First-principles data

Compound & Symmetry & Theory & Mass density [g/cm³] & Decomposition energy ΔE_d (compound minus competing phases) [meV atom⁻¹] & E_coh [eV atom⁻¹] & Density of states at the Fermi level [per eV per atom] \\
\hline
YV₄O₈ & P2₁/c & r2SCAN meta-GGA & 4.99 & -7 & 6.44 & 0.18 \\